Computed values

Nb4W2Ta3 in P-3m1 (on the lattice of Nb4W2Mo3) was studied in BEEF-vdW (remark: doubtful), where its density of states within about 0.2 eV of the Fermi level equals 0.999 states/eV per atom.

ordered Ga₀.₅Al₀.₅P₀.₅As₀.₅ in Pmm2 (+0.75% biaxial strain in the (100) plane) was studied in QSGW, where its calculated smallest direct gap equals 2.284 eV.

RbTiBr₃ in P6₃/mmc (-0.8% biaxial strain in the (11-20) plane) was studied in OFR2 (remark: doubtful), where its spin polarisation near the Fermi level equals 79.31 %.

MgAu₂Zn₆ in C2/m was studied in SevenNet-0 (machine-learned potential) (remark: without LO-TO splitting), where its top optical phonon equals 207 cm-1.

Within MGGAC, ordered Ga₀.₂Al₀.₈N in I-4 is found to have a calculated smallest direct gap of 4.545 eV.

Ag₃InAl₂Se₆ in I-42d was studied in SG4 (remark: doubtful: it includes the strain energy of another functional's geometry), where its energy of formation equals -0.5 eV/atom.

CoNiCu₂ in P-6m2 was studied in SevenNet-l3i5 (machine-learned potential) (remark: without LO-TO splitting), where its top optical phonon equals 285 cm-1.

RbIn₂TlSe₄ in P-6m2 was studied in rSCAN, where its mean electron mass equals 0.31 m_e.